First-principles data

formula  symmetry  system  functional  result
W3MoS7O  No. 6  -  rVV10  incompressibility 60 GPa
La3Ag  No. 123  in the La3Cu lattice  WC  average DOS within approximately ±0.2 eV of the Fermi level 1.288 states/eV per atom; average band velocity magnitude at E_F 3.417 10⁵ m/s